DFT results

Calculations on a vacuum-separated Hf₀.₅Zr₀.₅O₂ (-111) slab containing 6 cation layers and constructed from the monoclinic structure (space group P21/c) (Hf and Zr in alternate planes, with 2 H2O taken up on each face, doped with 2 Gd for Hf and 1 O vacancy per 44 Å² cell, dopants in the outermost cation layer at the face with the higher vacuum level before doping) with one-shot HSE06 on r²SCAN+rVV10 orbitals and geometries (remark: the same calculation in r2SCAN+rVV10 missed its lab check) yield a segregation energy from the film's middle (negative if favorable) of -0.922 eV per Gd.